Computed values

1. (001)-oriented CuBaGeN surface (#129): PET-MAD, on structures that it relaxed and DFT didn't (remark: on (001), nearest to Ba and N) E_ads(dissociated NH3, adjacent fragments, MLIP//MLIP) -0.38 eV